Computed values

Task: estimate the PBEsol result for the Σ21 (541)[-111] symmetric tilt grain boundary in diamond-cubic Si (remark: from thin grains and few k-points, so it can be tenths of an eV off; the cell has a built-in field; may depend on the cell's size).
Answer: position of the highest occupied level relative to the bulk valence band edge -0.05 eV and lowest empty level referenced to the bulk CBM 0.20 eV